Calculated properties

La2CF (space group R3m) / r2SCAN / wavelength of the dip in R(λ): 400 nm / reflectance R(λ_dip): 34 %